DFT results

La2Se3 in Pnma, no. 62 was studied in r2SCAN+rVV10, where its shear modulus equals 32 GPa and its Young's modulus equals 82 GPa. Within HSEsol, TaZn2Cu3O6 in C2/m, no. 12 is found to have a formation energy of -1.56 eV/atom.